Crystal	Symmetry	Case	Functional	Calculated bandgap [eV]
trigonal CsLiZrF<sub>6</sub> (11-20) surface	P312	d<sub>slab</sub> = 5.5 Å	DFT-HSE06	8.88
tetragonal Ti<sub>4</sub>MoIr<sub>5</sub> (101) surface	P4/mmm	d<sub>slab</sub> = 8.5 Å	DFT (LDA)	0.00
rhombohedral HfV<sub>3</sub>C<sub>4</sub>	R-3m	-	HSE12s	0.00
monoclinic AuAlS<sub>2</sub> (110) surface	P2/c	d<sub>slab</sub> = 12.6 Å	DFT-HSE06	1.71
TiRhCuSn	F-43m	(110) surface, 8.8 Å film	DFT-PBEsol	0.00
tetragonal Mg<sub>5</sub>ZnO<sub>6</sub> (110) surface	P-4m2	d<sub>slab</sub> = 7.9 Å	DFT-PBEsol	1.90
tetragonal K<sub>2</sub>NaNbSe<sub>4</sub> (100) surface	I-42m	d<sub>slab</sub> = 12.0 Å	DFT-HSE06	2.47
orthorhombic TiSn<sub>3</sub>O<sub>8</sub>	Immm	-	GW (G0W0 from PBEsol)	3.68